| compound | system | theory | remark | result |
|---|---|---|---|---|
| the reaction Mo(CH3C(CH2)(CH3)N)((CH3)3CN)Cl2* → Mo((CH3)3CN)Cl2* + CH3C(CH2)(CH3)N* on Mo(110) | - | r²SCAN+rVV10//rev-vdW-DF2 | this method puts whole depositions too far uphill; a bond is so stretched that an adsorbate may be little more than its pieces | energy of reaction with all species adsorbed separately -0.06 eV |
| Ru(cyclo-CH2CHCHCHCHCH)* → Ru* + cyclo-CH2CHCHCHCHCH* on Ru(10-15) | - | optB88-vdW//rev-vdW-DF2 | this method puts whole depositions too far uphill | energy of reaction with all species adsorbed separately 0.03 eV |
| amorphous SiO2 with 4.1 OH per nm² | reaction [C4H12NSi]* + Mo(CO)6 → [C4H12NSi]Mo(CO)5* + CO at a full inhibitor layer of bis(dimethylamino)dimethylsilane (bound by SiMe2(NMe2)2 + H* → SiC4H12N* + C2H7N; 2.1 per nm²), less one molecule per cell,, 1.45 nm² cell | rev-vdW-DF2//r²SCAN+rVV10 | not checked against measurements; one patch of a glass that a learned potential made; the reference layer relaxed to a lower form; the slab has a lower form | reaction energy with the products still adsorbed, referenced to the separated reactants 0.46 eV; ΔE_r for non-interacting reactants going to non-interacting products 0.64 eV |